Simulation summary

- the reaction SiHBr* → SiBr* + H* on Si-terminated tetragonal WSi2(112): r2SCAN+rVV10//rev-vdW-DF2 (remark: the same calculation in rev-vdW-DF2 missed its lab check; the surface itself rearranges; the barrier may be too low, as DFT didn't follow the whole path) forward activation barrier from the adsorbed reactant 0.66 eV
- initially clean Ir(111) after adsorption of 11.8 H atoms per nm², surface unit cell of 0.76 nm²: r2SCAN+rVV10 (remark: from a provisional projection) pre-modification mean ICOHP of the Ir-Ir back bonds that survive, at surface Ir that becomes bonded to 1 added H -1.53 eV, post-modification mean ICOHP of surviving Ir-Ir back bonds at surface Ir bonded to 1 added H -1.46 eV
- tetragonal BTO, molybdenum on the titanium site, using elemental reference phases for the atomic chemical potentials: r2SCAN with HSE06 band edges (remark: the perfect host is probably unstable at 0 K; not checked against measurements) defect formation energy at mid-gap 2.01 eV, most stable charge state with the Fermi level at midgap 2 e
- Cu (111), bare, reaction [C5H4N]* + Hf(NMe2)4 → NMe2* + [C5H4N]Hf(NMe2)3* (Hf(NMe2)4 = tetrakis(dimethylamido)hafnium) at a full inhibitor layer of pyridine (bound by pyridine → C5H4N* + ½ H2; 4.7 per nm²), 1.48 nm² surface unit cell: optB88-vdW//r2SCAN+rVV10 (remark: not checked against measurements; a surface atom is drawn up, over an unknown barrier; from a constrained structure, not a true saddle) apparent activation energy relative to the separated reactants 1.63 eV, activation energy Ea referenced to the adsorbed state 2.45 eV
- IrAl (Pm-3m), unsupported (111) film with a thickness of 3.03 nm, made, 35-atomic-layer slab, Al termination on both surfaces, 300 K, current ∥ [10-1]: PBEsol + non-self-consistent spin-orbit coupling on rescaled r2SCAN geometries (remark: not checked against measurements) width-normalized ballistic conductance 11.6 G₀/nm, Sharvin conductance per unit cross section GSh/A 0.297 ×10¹⁵ S/m², ballistic G/A as a fraction of the bulk value 0.968, bulk-normalized conductivity (CRTA, same τ as bulk) 0.782
- Hacac adsorbed on Al-terminated RuAl(100), Hacac: acetylacetone (enol): detailed balance with unit sticking on RPBE//rev-vdW-DF2 (remark: the same calculation in rev-vdW-DF2 missed its lab check on binding energies; some starts fell apart, so it may be short-lived) log10(kd/s⁻¹) for desorption at 200 °C 5.9, log10(kd/s⁻¹) for desorption at 300 °C 8.3, log10(kd/s⁻¹) for desorption at 400 °C 9.9
- *Mo(PF) → *Mo + *PF on Mo(110): harmonic transition-state theory on r2SCAN+rVV10//rev-vdW-DF2 (remark: the same calculation in rev-vdW-DF2 missed its lab check on barriers) log10(k1/s⁻¹), forward step, T = 200 °C 3.8, log10(k1/s⁻¹), forward step, T = 300 °C 5.3, log10(k1/s⁻¹), forward step, T = 400 °C 6.4, log10 of the reverse rate constant in s⁻¹ at 300 °C, per site at unit coverages 5.2
- polar orthorhombic (Pca21) ZrO2 with Ca on 3.12% of the cation sites and compensating vacancies on 1.56% of the O sites, (001) film at 0% biaxial strain, one quasi-random Zr31CaO63 cell, uniform polarization reversal with oxygen crossing the cation planes, through Pbcm: GGA-PBEsol (remark: not checked against measurements) transition-state energy for polarization switching, relative to the initial polar state 138.3 meV per formula unit, energy of the polarization-reversed state with respect to the starting state, for a fixed dopant arrangement -0.1 meV per formula unit, Ps = ΔP/2 along the c axis 65.2 μC/cm²
- clean CoSi2(111) surface with Si–Co–Si trilayer termination, surface Co atom (bonded to 7 Si, and to Se of the adsorbate; 0.5 Å below the adsorbate-free surface's top heavy atom) beside reacted H2Se (split into HSe (on Co and Si) and H (on Co)), adsorbate coverage of 0.91 per nm²: RPBE ΔSCF on r2SCAN+rVV10 geometries (remark: its lab check passed, but had no case like this; its calibration, in a metal, may not carry over; other products may be lower) Fermi-referenced Co 2p3/2 XPS binding energy calibrated to a single measured peak 778.39 eV
- InGaZnO4 in non-crystalline form, reaction Zn-O + HF → Zn-F + H-O of one molecule with one Zn-O bond, one site picked for a low TS, d(Zn–O) = 2.05 Å, CN(attacked Zn) = 4 O, CN(leaving O) = 2 Ga + 2 Zn, angles to the bond at O = 99°, 113°, 126°: r2SCAN+rVV10 (remark: a learned potential made the glass; the molecule falls apart with no barrier) calculated Eg (supercell, Γ, product state) 1.44 eV
- zinc-blende silicon carbide, zinc on the silicon site, defect conc. 1E20/cm³, zero charge, 2 unpaired e⁻: PBEsol (partly with r2SCAN force constants) + T-matrix and Boltzmann transport (remark: the same calculation in r2SCAN missed its lab check; leaves out scattering by the defect's spin or reorientation; may not be converged in the phonon mesh; rough, as its spin state depends on the k-points) lattice thermal conductivity κL at 200 K 250 W/(m K), lattice thermal conductivity κL at 400 K 142 W/(m K), lattice thermal conductivity κL at 600 K 103 W/(m K)
- polar orthorhombic (Pca21) ZrO2 with Mg on 3.12% of the cation sites and compensating vacancies on 1.56% of the O sites, Zr31MgO63 SQS (one configuration), (001) film strained biaxially by +3%, collective polarization reversal, anions crossing the cation planes, Pbcm-mediated: r2SCAN+rVV10 (remark: not checked against measurements) transition-state energy for polarization switching, relative to the initial polar state 142.2 meV per formula unit, energy of the polarization-reversed state with respect to the starting state, for a fixed dopant arrangement 0.0 meV per formula unit, Ps = ΔP/2 along the c axis 72.1 μC/cm²
- reaction NbH(Cp)* → NbH* + (Cp)* on Si-terminated NbSi2(10-12): harmonic transition-state theory on r2SCAN+rVV10//rev-vdW-DF2 (remark: the same calculation in rev-vdW-DF2 missed its lab check on barriers; no saddle, and the path may rise further) log10(k1/s⁻¹), forward step, T = 200 °C -15.6, log10(k1/s⁻¹), forward step, T = 300 °C -10.7, log10(k1/s⁻¹), forward step, T = 400 °C -7.3
- pristine (100) surface of TiN, (3-aminopropyl)triethoxysilane adsorbed, 1.16 nm² surface unit cell: rev-vdW-DF2//r2SCAN+rVV10 (remark: not checked against measurements; crowded by its periodic images) adsorption energy for molecular (undissociated) adsorption, negative if favourable -2.52 eV
- a-Si3N4 with 4.3 NH2/nm² and 4.3 NH/nm², inhibitor layer of iodoethane (bound by EtI + H* → C2H5* + HI), 1.16 nm² surface unit cell: optB88-vdW//r2SCAN+rVV10 (remark: r2SCAN+rVV10 missed its lab check on layers' densities and losses; one patch of a glass that a learned potential made; the slab has a lower form; this layer may not form) ΔE per molecule added, θ = 0 → 0.9 nm⁻² 0.08 eV, ΔE per molecule added, θ = 0.9 → 1.7 nm⁻² 0.14 eV, ΔE per molecule added, θ = 1.7 → 2.6 nm⁻² 0.19 eV, ΔE per molecule added, θ = 2.6 → 3.4 nm⁻² 0.12 eV, ΔE per molecule added, θ = 3.4 → 4.3 nm⁻² 0.06 eV
- Ni2Al3 (P-3m1), C bound to the Ni vacancy, C neighboring 4 Al, incl. Ni vacancy formation, μ_C from CH4 with H2 as product, μ_Ni from pure Ni: r2SCAN+rVV10 on rescaled r2SCAN geometries (remark: not checked against measurements) solution energy without ZPE correction 5.15 eV, heat of solution with the ZPE correction calculated in r2SCAN 4.55 eV
- ferroelectric orthorhombic hafnia, niobium on the hafnium site: HSE minimum Nb–O interatomic distance in charge state -4 2.12 Å, niobium displacement from the lattice site in the -4 charge state 0.60 Å, minimum Nb–O interatomic distance in charge state -5 2.10 Å, niobium displacement from the lattice site in the -5 charge state 0.64 Å
- the aqueous equilibrium [Pb(H2O)6]²⁺ + C2O4²⁻ ⇌ [Pb(C2O4)(H2O)2] + 4 H2O, ligand, in any protonation state: oxalate: PBE0-D3(BJ)/SMD//B3LYP-D4 with no outer waters (remark: the same calculation in ωB97M-V/SMD missed its lab check; the method's mean absolute error on like measurements is 8.8 log units) log10 K_assoc at T = 25 °C 15.9
- ZnO (zinc oxide), selenium on the oxygen site, charge +2, atom: O with 1 Se at 1.94 Å and 3 Zn at 2.02 to 2.12 Å, 1.9 Å from the defect: PBEsol ΔSCF on r2SCAN geometries (remark: such values missed their lab check; less sure, as charge may have moved towards the hole) O 1s core-level shift relative to the perfect crystal 1.54 eV
- the gas-phase silylation BBr3 + Si2H6 → BBr2SiH3 + SiH3Br: CCSD(T)//ωB97X-D3(BJ) (remark: not checked against measurements; its basis overbinds saddles with such heavy atoms, so the barrier is probably too low) 298 K activation enthalpy for the singlet channel measured from the separated-reactant asymptote 141.7 kJ mol⁻¹
- (0001) face of alpha-quartz SiO2 bearing 9.7 geminal silanols per square nanometer, etch step (*O)SiCl3 + HF(g) → *OH + SiCl3F(g) (HF breaking the last Si-O back bond; once the site has reacted with 1 HCl), 1.44 nm² supercell: transition-state theory on HSE06-D3(BJ)//r2SCAN+rVV10 with a ωB97M-V cluster correction (remark: r2SCAN+rVV10 missed its lab check on barriers; a higher saddle may lie on the way) log₁₀[r(1 Torr, 25 °C)/s⁻¹] for reaction from the gas phase (r per free site) -14.7, log₁₀[r(1 Torr, 250 °C)/s⁻¹] for reaction from the gas phase (r per free site) -7.5, log₁₀[r(1 Torr, 600 °C)/s⁻¹] for reaction from the gas phase (r per free site) -3.6, log10 of the rate constant in s⁻¹ for passage from the adsorbed state through the TS at 25 °C -11.4, log10 of the rate constant in s⁻¹ for passage from the adsorbed state through the TS at 250 °C -1.6, log10 of the rate constant in s⁻¹ for passage from the adsorbed state through the TS at 600 °C 3.6
- Ni2Si (dinickel silicide) (Pnma), Ni_Si–V_Si defect complex: GGA-PBEsol (remark: the same calculation in r2SCAN missed its lab check on diffusion in compounds) migration barrier along b 1.09 eV, activation energy for diffusion along b (formation + migration), stoichiometric crystal at 300 °C 3.16 eV, b-direction migration barrier Em (reference: lowest metastable intermediate on the path) 1.05 eV
- an N vacancy near the interface of Si3N4 on Si(001), 2.1 Å into the amorphous Si3N4 from interface 1, total charge +2, reaction: H in the N vacancy → the vacancy + H on a nearby anion: r²SCAN (remark: one path at one site in one model; the products have a lower arrangement; not checked against measurements) reverse reaction barrier 0.75 eV, reaction energy ΔEr (EFS − EIS) 0.90 eV
- amorphous InGaO_x (In/Ga = 1/1), Ga atom (with a share of the trapped electrons; neighbours O at 1.88, 1.90 and 1.96 Å; nearest metal Ga at 2.43 Å; 3.1 Å from the defect) at interstitial H (charge -1; as a hydroxyl; nearest metals Ga at 2.4 Å, In at 2.6 Å, Ga at 2.9 Å, Ga at 3.0 Å and Ga at 3.1 Å): r²SCAN (remark: not checked against measurements; a learned potential made the glass; metals trap two of the electrons, and in HSE06 such forms are almost never as stable as charge +1; includes a lasting rearrangement of the glass; without the cell's charged background, about 0.2 eV higher per unit of positive charge; with the core hole its sign may differ) Ga 1s BE shift (initial state only) vs. mean Ga BE of the defect-free film 0.00 eV, initial-state ΔBE(Ga 1s) vs. the same atom without the defect -0.17 eV